ωB97M-V/C-PCM//B3LYP-D4 gives H₃PO₄-assisted hydrolysis of the Ge–Si bond in the SiGe cluster model GeH(SiH₃)(OH)-SiH₃ in aqueous solution (3 further explicit waters, etchant at 1 mol/L, direct path with no adduct) (remark: this method missed its lab check; ωB97M-V's barriers for Ge and SiGe are far above those from measured etch rates) a ΔG‡ at 25 °C (maximum rise in G from the reactants or any prior minimum) of 176.0 kJ/mol and a log10 of the per-bond transition state theory rate in s⁻¹ at 25 °C in 1 M etchant of -18.0.
PBEsol ΔSCF on r2SCAN geometries gives an O atom (bonded to 1 Al at 1.79 Å and 1 Ta at 1.87 Å with an angle of 144°; bonded to the added Al; 2.0 Å into the amorphous Ta2O5 from the electrode's outer plane) at Al on Ti's site (0.3 Å outside the electrode's outer plane) in a stack of TiN(001)/a-Ta₂O₅/TiN(001) stack with 5.2 extra O atoms per nm² (remark: atoms' shifts narrowly missed their lab check; one small model of the interface; the shift's zero is unsure by a few tenths of an eV) an O 1s XPS peak shift toward higher binding energy relative to the mean line of defect-free a-Ta₂O₅ at 3–5.5 Å from the metal of -0.58 eV, an initial-state term of ΔEB(O 1s) relative to the mean EB at 3–5.5 Å from the metal in defect-free amorphous Ta₂O₅ of -0.60 eV and an O 1s final-state shift relative to the mean line of defect-free amorphous Ta₂O₅ between 3 and 5.5 Å from the metal of 0.02 eV.
rev-vdW-DF2 gives the band of the O-H stretch of weakly hydrogen-bonded OH bonded to Ga and Si (one mode per cell) at the reacting site before the step Ga-O-H* + HfCl4 → Ga-O-HfCl3* + HCl (earlier: GaMe3 binds at O-H and loses Me as CH4, then H2O replaces the grafted group's Me with OH, releasing CH4 (twice)) on (101)-oriented alpha-cristobalite SiO₂ with 4.9 Q3 Si-OH surface sites per nm² (1.6 nm² cell) (remark: such values missed their lab check in r2SCAN+rVV10) a vibrational frequency in the harmonic approximation of 3397 cm-1.
r2SCAN+rVV10//rev-vdW-DF2 predicts that the reaction TiF₄* + SiI₃* → TiF₃* + SiFI₃* on Si-terminated C49-TiSi₂(021) (axes a < c < b) (remark: the same calculation in rev-vdW-DF2 missed its lab check; the surface itself rearranges; an adsorbate has partly split; further bonds break past the saddle) has an activation energy Ea (reference: reactants adsorbed separately) of 0.50 eV.
HSE06 (relaxed in HSE06) predicts that H interstitial in an amorphous In-Zn mixed oxide (In:Zn = 5:1 by moles of metal) (174-atom sample no. 7, Fermi level at the conduction band minimum, against ½H2) (remark: a learned potential made the glass; the activation energy is too high, to judge by measurements) has a combined formation (lowest) and long-range migration energy, E_f + Eb, in the +1 charge state of -0.34 eV.
r²SCAN gives Be-doped SiGe (F-43m, 3.7×10²⁰ cm⁻³, 1.56% of Si sites substituted) (ordered alloy, periodic array of neutral dopants, at the undoped r2SCAN lattice, no spin-orbit coupling) (remark: the same calculation in HSE06 missed its lab check) a calculated change in the gap between the host-like VBM and CBM on doping of -0.067 eV.
r²SCAN gives an O atom (bonded to 4 In; 3.55 Å from the defect) (the higher in coupling of 2 such) at interstitial H (charge +1; as a hydroxyl; nearest metals In at 2.4 Å, In at 2.4 Å, In at 2.8 Å, In at 2.9 Å and In at 2.9 Å) in amorphous InGaO_x (In/Ga = 3/1) (remark: such values missed their lab check; a learned potential made the glass) an electric quadrupole coupling constant C_Q of the O-17 nucleus of -1.43 MHz and a quadrupole asymmetry parameter η of 0.24.
HSE06 on r2SCAN geometries predicts that an O atom (bonded to 1 In, 1 Ga and 2 Zn; 2.68 Å from the defect) at interstitial H (charge -1; as H on metal; nearest metals Ga at 1.6 Å, Zn at 2.6 Å, Ga at 2.8 Å, Zn at 2.9 Å and In at 3.0 Å) in amorphous phase of In-Ga-Zn-O with 1:2:1 cation stoichiometry (remark: such values missed their lab check; a learned potential made the glass; usually not the lowest form at this charge; includes a lasting rearrangement of the glass) has an electric quadrupole coupling constant C_Q of the O-17 nucleus of -3.15 MHz.
HSE06 gives a defect pair of Ga at the Ti position and an O vacancy in rutile (O₂Ti) (charge +2, spin 1/2, about C1 symmetry, nucleus: O with 2 Ti at 1.91 to 2.00 Å and 1 Ga at 1.96 Å, 2.67 Å from the atom with the most spin) a net p-electron spin within the atom's projector augmented-wave sphere of 0.020 electrons.
rev-vdW-DF2 gives the reaction AlH2(acac)* → AlH2* + acac* on Al/Cu-terminated θ-CuAl2(101) (acac: acetylacetonate) (remark: this method puts whole depositions too far uphill) a reaction energy for separately adsorbed reactants and products of 0.63 eV.
r²SCAN gives P at the O position in OZn (charge 0, Cs symmetry, local vibrational mode: the 2nd highest of 3, in a phonon gap) (remark: its lab check passed, but had no case like this; may depend on the cell's size and k-points) a vibrational frequency in the harmonic approximation of 333 cm-1.
ωB97M-V/C-PCM//B3LYP-D4 predicts that H₃O⁺-promoted hydrolysis of the Si–O bond in the Zr silicate model cluster SiF₃-OZr(OH)₃ in water (3 further explicit waters, etchant at 1 mol/L, associative path) (remark: this method missed its lab check; the metal has fewer neighbors than in many solids, so may react far more easily than its film; the metal may hold too few waters; forms with a further bridge, which can be much lower, were left out) has a ΔG‡ at 25 °C (maximum rise in G from the reactants or any prior minimum) of 67.7 kJ/mol and a log10 of the per-bond transition state theory rate in s⁻¹ at 25 °C in 1 M etchant of 0.9.
optB88-vdW//rev-vdW-DF2 gives NO adsorbed on the (0001) surface of ruthenium precovered with 0.6 p-cymene per nm² (1.59 nm² cell, cymene: p-cymene) (remark: the same calculation in rev-vdW-DF2 missed its lab check on clean surfaces) an adsorption energy E_ads (negative = bound) of -2.93 eV.
HSE06 gives Se on Si's site next to interstitial H in diamond cubic Si (Fd-3m) (charge 0, spin 1/2, about C3v symmetry, nucleus: Si with 4 Si at 2.35 to 2.36 Å, 5.84 Å from the atom with the most spin, mean of 3 alike) (remark: the cell is far too small for this state; the isotropic part lacks core polarization) a weakest principal silicon-29 hyperfine coupling of -18.6 MHz, a ²⁹Si hyperfine parameter A2 (principal values ordered by magnitude) of -18.7 MHz and a ²⁹Si HF tensor principal value Aii (largest in magnitude) of -19.6 MHz.
r2SCAN ΔSCF on r2SCAN+rVV10 geometries gives an O atom (in O2; bonded to O, and to 2 Pt of the surface) of reacted O3 (split into O2 (on Pt) and O (on Pt)) on pristine Pt(111) (coverage 0.94 per nm²) (remark: other products may be lower) an O 1s BE (vs. EF, one-point calibration to experiment) of 531.30 eV.
r2SCAN with half a core hole gives an O atom (neighbours Zn at 1.94 Å (which has 4 O), Zn at 1.98 Å (4 O), Zn at 2.01 Å (4 O), Zn at 2.17 Å (5 O); 2.06 Å from the defect) at an O vacancy (charge +2; the missing O was bonded to 4 Zn; nearest metals Zn at 1.9 Å, Zn at 2.0 Å, Zn at 2.2 Å, Zn at 2.5 Å and Zn at 3.4 Å) in amorphous phase of In-Ga-Zn-O with 1:1:4 cation stoichiometry (1 eV broadening, energy scale calibrated to ZnO's measured peak) (remark: such values missed their lab check; a learned potential made the glass; includes a lasting rearrangement of the glass) an O K-edge XANES onset energy at σ = 0.25 Mb of 531.13 eV, a centre of gravity of the oxygen K-edge X-ray absorption spectrum over 528–548 eV of 538.78 eV, an O K-edge XAS peak position (1st of 2 peaks) of 535.4 eV and an energy position of oxygen K-edge XANES peak 2 of 2 of 543.4 eV.
r²SCAN gives an O atom (bonded to 3 Zn; 2.94 Å from the defect) at interstitial H (charge +1; as a hydroxyl; nearest metals Zn at 2.3 Å, Zn at 2.4 Å, In at 2.7 Å, Zn at 2.9 Å and Zn at 3.2 Å) in amorphous InZnO_x (In/Zn = 1/3) (remark: such values missed their lab check; a learned potential made the glass; includes a lasting rearrangement of the glass) an electric quadrupole coupling constant C_Q of the O-17 nucleus of -4.00 MHz and a quadrupole asymmetry parameter η of 0.71.
HSE06 ΔSCF on r2SCAN geometries gives a random atom in amorphous InGaO_x (In/Ga = 1/2) (defect-free) (remark: not checked against measurements; a learned potential made the glass) a mean In 3d core-level binding-energy shift over 16 sites (relative to the In mean in the defect-free film) of 0.04 eV, an In 3d core-level shift (CLS) from the mean In 3d BE of the defect-free film, minimum across 16 sites of -0.39 eV, a highest In 3d core-level shift among 16 sites, relative to the mean In 3d binding energy of the defect-free film of 0.48 eV, a 1σ width of the In 3d core-level shift (CLS) distribution for 16 sites of 0.27 eV, an average In 3d chemical shift for indium bonded to 5 O (6 sites, relative to the mean indium binding energy in the defect-free film) of 0.15 eV and an average In 3d chemical shift for indium bonded to 6 O (9 sites, relative to the mean indium binding energy in the defect-free film) of -0.01 eV.
r2SCAN+rVV10//rev-vdW-DF2 predicts that the reaction Ta((CH3)3CN)(N(CH3)2)N* + H* → Ta((CH3)3CN)N* + HN(CH3)2* on N-terminated ε-TaN(10-11) (remark: the same calculation in rev-vdW-DF2 missed its lab check; the saddle is only one stage's, and another may be higher; DFT didn't follow the whole path) has an activation energy Ea (reference: reactants adsorbed separately) of 2.59 eV.
ωB97M-V/SMD//B3LYP-D4 with 12 explicit outer waters predicts that the reaction [Sn(C₂H₃O₂)(H₂O)₃]⁺(aq) ⇌ [Sn(C₂H₃O₂)(OH)(H₂O)₂](aq) + H⁺(aq) (ligand, in any protonation state: acetate) (remark: this method missed its lab check; the method's mean absolute error on like measurements is 1.6 log units) has a pK_a at 25 °C of 3.5 and a ΔG° of reaction at 25 °C of 20.1 kJ/mol.
harmonic transition-state theory on r2SCAN+rVV10//rev-vdW-DF2 gives the reaction N2H4* → 2 NH2* on Ir(111) precovered with 1.9 hfac per nm² (1.61 nm² cell, hfac: hexafluoroacetylacetonate) (remark: the same calculation in rev-vdW-DF2 missed its lab check on clean surfaces' barriers; the barrier may be too low, as DFT didn't follow the whole path; any barrier to entering the layer is left out) a log10 of the reactive sticking coefficient at 300 °C, neglecting site blocking by the layer of 0.0.
r2SCAN+rVV10 predicts that Se at the Te position in monoclinic As₂Te₃ (on the 4i site with 3 As neighbours at a mean 2.80 Å) has a shortest Se–As bond length, q = 0 of 2.53 Å and a displacement of Se from the lattice site in charge state 0 of 0.23 Å.
TASK gives In on Al's site near the interface of amorphous Al2O3 on amorphous InGa3Zn2O8 (5.2 Å into the amorphous Al2O3 from interface 1, at a site bonded to 6 O) (remark: one site in one model; shallow levels aren't counted; a stable charge may be missing) a most stable charge state over the full EF range of the a-InGa₃Zn₂O₈ bandgap of 0.00 e.
r2SCAN+rVV10 gives the reaction Ga(C2H5)2* → GaC2H5* + H* + C2H4(g) (β-hydride elimination; the group's β H atom goes to a surface Ge atom that is three or more bonds from its site) at the two atoms of one dimer (Ge-Ga(C2H5)2 and Ge-H) on Ge/Si(001)-2×1 with its top layer made of Ge and nothing else adsorbed (2.36 nm² cell) (remark: its k-points omit Γ, so the gap may be too wide; the surface rearranged as it relaxed) a slab HOMO energy vs. vacuum before reaction of -5.07 eV, an E_LUMO of the slab vs. vacuum (before the step) of -4.19 eV and a vacuum-aligned highest occupied eigenvalue of the slab in the final state without any gas-phase product of -5.11 eV.